DFT results

Calculations on triclinic RbSbSe2 [#2] with r2SCAN+rVV10 yield a dE_g/dP of -75.8 meV/GPa, a calculated dE_g/d ln V of 1.43 eV, a calculated direct-gap volume deformation potential aV of 1.81 eV and a bulk modulus B of 18.8 GPa.

Calculations on monoclinic WMo5 [#12] with r2SCAN yield a mean Bader atomic volume of tungsten of 17.0 Å³ and a mean Bader atomic volume of molybdenum of 15.4 Å³.

With r2SCAN, we obtain for trigonal Mg6Rh2Pd [#164] a Rh 4d partial density of states at the Fermi level per eV per Rh atom of 0.24 and a Pd 4d partial density of states at the Fermi level per eV per Pd atom of 0.066.

Calculations on monoclinic europium dicarbide (EuC2) [#15] with r2SCAN yield a number of 5d electrons per europium atom in filled states of 1.3, an occupied Eu 5d band center relative to the Fermi level of -4.24 eV, a number of 4f electrons per europium atom in filled states of 6.7, an occupied Eu 4f band center relative to the Fermi level of -0.23 eV, a number of 2p electrons per carbon atom in filled states of 3.0 and an occupied C 2p band center relative to the Fermi level of -4.14 eV.

Calculations on tetragonal CrIrPt2 [#123] with r2SCAN yield an imaginary part of the interband dielectric function at 0.5 eV of 64, an imaginary part of the interband dielectric function at 0.75 eV of 43, an imaginary part of the interband dielectric function at 1 eV of 38, an imaginary part of the interband dielectric function at 1.25 eV of 37, an imaginary part of the interband dielectric function at 1.5 eV of 33 and an imaginary part of the interband dielectric function at 2 eV of 26.

Calculations on monoclinic IrPS [#14] with r2SCAN shifted to the HSE06 gap yield a static refractive index n(0) of 3.45, a high-frequency relative permittivity of 11.9, a n(589 nm) of 3.83, a birefringence in the long-wavelength limit of 0.037, a birefringence value (Δn) at λ = 589 nm of 0.137 and a direct absorption edge (α = 1 μm⁻¹) of 2.53 eV.

With r2SCAN, we obtain for LaPt4P6 [C2/c] a number of 5d electrons per lanthanum atom in filled states of 2.0, an occupied La 5d band center relative to the Fermi level of -4.64 eV, a number of 4f electrons per lanthanum atom in filled states of 0.3, an occupied La 4f band center relative to the Fermi level of -3.89 eV, a number of 5d electrons per platinum atom in filled states of 8.7 and an occupied Pt 5d band center relative to the Fermi level of -5.04 eV.

With r2SCAN, we obtain for monoclinic AgAuTeS3 [#11] a C44 of 18.4 GPa, a C55 of 12.3 GPa, a C66 of 24.0 GPa, a C15 of 4.2 GPa, a C25 of 3.5 GPa and a C35 of 12.3 GPa.

Calculations on orthorhombic NbPtB [#63] with r2SCAN yield a C11 of 362 GPa, a C12 of 205 GPa, a C13 of 249 GPa, a C22 of 424 GPa, a C23 of 197 GPa and a C33 of 369 GPa.

With r2SCAN shifted to the HSE06 gap, we obtain for triclinic Rb4HfO4 [#2] a direct absorption edge (α = 1 μm⁻¹) of 4.76 eV, a calculated excess of the optical onset over the energy gap of 0.67 eV, a direct absorption edge (α = 10 μm⁻¹) of 5.75 eV, a direct contribution to the absorption coefficient at 589 nm of 0.00 per μm and an ideal solar cell efficiency for a 0.5 μm thick absorber with direct absorption only of 0.0 %.

With r2SCAN with spin–orbit coupling, we obtain for tetragonal Cs2PbF4 [#139] a spin-splitting energy ΔE (VB) of 0.00 meV, a VB spin-splitting coefficient α of 0.00 eV Å, a spin-orbit-induced spin splitting in the conduction band of 0.00 meV and a conduction band spin splitting parameter αc of 0.00 eV Å.

With r2SCAN, we obtain for tetragonal Pd2CuAl [#123] a density of electronic states at εF of 0.18 per eV per atom.